We ran DFT (r2SCAN) on Cu5Ga3 (space group #63) and found that its ρλ along the worst axis is 15.4 ×10⁻¹⁶ Ω m².

When Ti5Fe3 (space group P4/mmm) is calculated with DFT (r2SCAN), the E_f is -0.1 eV/atom.

When Hf3Al4C6 (space group #166) is calculated with DFT (r2SCAN), the plasma frequency ωp is 2.64 eV, the rms electron group velocity at EF is 4.79 ×10⁵ m/s, the resistivity–mean free path product (ρλ) is 38.6 ×10⁻¹⁶ Ω m², the smallest principal plasma frequency is 0.76 eV, the maximum Drude plasma frequency is 3.18 eV and the product of bulk resistivity and mean free path (ρ0λ) along the optimal axis is 26.9 ×10⁻¹⁶ Ω m².

When Li2CoOF3 (space group #76) is calculated with r2SCAN+U, the average Bader volume of Li is 3.0 Å³, the average Bader volume of Co is 7.7 Å³, the average Bader volume of O is 14.3 Å³ and the average Bader volume of F is 14.3 Å³.

When LaPt2GeSi (space group #129) is calculated with DFT (r2SCAN), the plasma frequency ωp is 4.59 eV, the rms electron group velocity at EF is 5.44 ×10⁵ m/s, the resistivity–mean free path product (ρλ) is 13.5 ×10⁻¹⁶ Ω m², the smallest principal plasma frequency is 1.79 eV, the maximum Drude plasma frequency is 5.48 eV and the product of bulk resistivity and mean free path (ρ0λ) along the optimal axis is 9.57 ×10⁻¹⁶ Ω m².

When Sr2YFeO5 (space group #36) is calculated with r2SCAN+U, the single-crystal elastic constant C44 is 43.4 GPa, the single-crystal elastic constant C55 is 55.2 GPa and the single-crystal elastic constant C66 is 65.1 GPa.

We ran DFT (r2SCAN) on CePr3Pm2N6 (space group #12) and found that its plasma frequency ωp is 2.83 eV, its rms electron group velocity at EF is 4.81 ×10⁵ m/s, its resistivity–mean free path product (ρλ) is 30.1 ×10⁻¹⁶ Ω m², its smallest principal plasma frequency is 2.71 eV, its maximum Drude plasma frequency is 2.96 eV and its product of bulk resistivity and mean free path (ρ0λ) along the optimal axis is 27.4 ×10⁻¹⁶ Ω m².

We ran r2SCAN+U on Sr2FeTiO6 (space group #225) and found that its wavelength at the reflectance minimum is 640 nm and its reflectivity at the dip is 6 %.